Within r2SCAN meta-GGA, monoclinic Ba2 Ca1 Nb1 Se6 (C2/m) is found to have a density of 5.013 g/cm^3, a mean NN distance of 2.738 Å, an a of 12.98 Å, a b lattice parameter of 6.891 Å, a lattice parameter c of 8.009 Å and a cell angle beta (conventional cell) of 125.4 degrees.
trigonal Hg3 S2 Se1 (P31m) was studied in r2SCAN meta-GGA, where its density equals 7.581 g/cm^3, its mean NN distance equals 2.583 Å, its a equals 7.362 Å, its lattice parameter c equals 6.952 Å and its average Hg-site bond length (4 nearest neighbors) equals 2.605 Å.
trigonal Al2 As4 B1 In1 (P3m1) was studied in r2SCAN meta-GGA, where its density equals 4.527 g/cm^3, its mean NN distance equals 2.346 Å, its a equals 3.931 Å, its lattice parameter c equals 13.14 Å and its mean radius of the first coordination shell around the arsenic site equals 2.405 Å.
Within DFT (PBEsol), monoclinic Cd2 Hg1 S1 Te2 (C2) is found to have a density of 7.281 g/cm^3, a mean NN distance of 2.630 Å, an a of 7.339 Å, a b lattice parameter of 4.444 Å, a lattice parameter c of 9.978 Å and a cell angle beta (conventional cell) of 92.61 degrees.